pseudowollastonite-type SrGeO3 (C2/c) by G0W0@r2SCAN (with r2SCAN's spin-orbit coupling added) -> computed least direct gap by G0W0 with spin-orbit coupling 6.49 eV, computed excess of the least direct gap over the band gap by G0W0 with spin-orbit coupling 0.06 eV
BiF3In2O3 (P-1, no. 2) by G0W0@r2SCAN (with r2SCAN's spin-orbit coupling added) -> computed least direct gap by G0W0 with spin-orbit coupling 4.08 eV, computed excess of the least direct gap over the band gap by G0W0 with spin-orbit coupling 0.22 eV
Ca3Sn2O7 (Cmc21) by G0W0@r2SCAN (with r2SCAN's spin-orbit coupling added) -> computed least direct gap by G0W0 with spin-orbit coupling 5.22 eV, computed excess of the least direct gap over the band gap by G0W0 with spin-orbit coupling 0.06 eV
Be2N2Zn (P-3m1, no. 164) by G0W0@r2SCAN (with r2SCAN's spin-orbit coupling added) -> computed least direct gap by G0W0 with spin-orbit coupling 5.39 eV, computed excess of the least direct gap over the band gap by G0W0 with spin-orbit coupling 0.33 eV
LiMgNaSbSe4Tl (P63mc, no. 186) by G0W0@r2SCAN (with r2SCAN's spin-orbit coupling added) -> computed least direct gap by G0W0 with spin-orbit coupling 1.25 eV, computed excess of the least direct gap over the band gap by G0W0 with spin-orbit coupling 0.05 eV
Ca7Mg2Se5Te4 (Imm2, no. 44) by G0W0@r2SCAN (with r2SCAN's spin-orbit coupling added) -> computed least direct gap by G0W0 with spin-orbit coupling 3.15 eV, computed excess of the least direct gap over the band gap by G0W0 with spin-orbit coupling 0.07 eV
BaBi4NiO36PbSi12Ti (P3, no. 143) by G0W0@r2SCAN (with r2SCAN's spin-orbit coupling added) -> computed least direct gap by G0W0 with spin-orbit coupling 3.52 eV, computed excess of the least direct gap over the band gap by G0W0 with spin-orbit coupling 0.09 eV
β-trisilicon tetranitride by G0W0@r2SCAN -> computed least direct gap by G0W0 with spin-orbit coupling 6.98 eV, computed excess of the least direct gap over the band gap by G0W0 with spin-orbit coupling 0.23 eV
AsBePSi (Cc, no. 9) by G0W0@r2SCAN (with r2SCAN's spin-orbit coupling added) -> computed least direct gap by G0W0 with spin-orbit coupling 1.93 eV, computed excess of the least direct gap over the band gap by G0W0 with spin-orbit coupling 0.00 eV
Al6As4Se4Zn (P-421m, no. 113) by G0W0@r2SCAN (with r2SCAN's spin-orbit coupling added) -> computed least direct gap by G0W0 with spin-orbit coupling 2.78 eV, computed excess of the least direct gap over the band gap by G0W0 with spin-orbit coupling 0.00 eV
Fr2Mo2O7 (P-1, no. 2) by G0W0@r2SCAN (with r2SCAN's spin-orbit coupling added) -> computed least direct gap by G0W0 with spin-orbit coupling 7.06 eV, computed excess of the least direct gap over the band gap by G0W0 with spin-orbit coupling 0.01 eV
Be2N2Ti (P63/mmc, no. 194) by G0W0@r2SCAN -> computed least direct gap by G0W0 with spin-orbit coupling 1.63 eV, computed excess of the least direct gap over the band gap by G0W0 with spin-orbit coupling 0.43 eV